Computed values

V2O5 (P21/c) / r2SCAN+rVV10 shifted to the HSE06 gap / threshold energy for direct absorption of 1 per micrometer: 3.72 eV / theoretical absorption edge offset above Eg: 0.13 eV / threshold energy for direct absorption of 10 per micrometer: 4.10 eV / 589 nm absorption coefficient due to k-conserving transitions: 0.00 per μm / ideal solar conversion efficiency of a 0.5 micron thick PV cell without phonon-assisted absorption: 0.6 %